First-principles data

Formula, Symmetry, System, Method, Longest distance from Zn to its first shell of neighbours [Å], Mean transverse strain [%]
ordered LiZnAs0.5P0.5, Cm, uniaxially strained by -1.2% along [100], r²SCAN, 3.048, 0.221